{"compound": "BaGa4O7", "space_group": "P312", "method": "r2SCAN", "bulk modulus [GPa]": 148}
{"compound": "orthorhombic AsSeTa4", "space_group": "Pmma", "method": "r²SCAN+rVV10", "bulk modulus [GPa]": 96}
{"compound": "trigonal titanium cadmium carbide Ti4Cd2C3", "space_group": "P-3m1", "method": "r2SCAN", "bulk modulus [GPa]": 141}
{"compound": "Ca2Pd2Sb", "space_group": "P4/mbm", "method": "r2SCAN", "bulk modulus [GPa]": 69}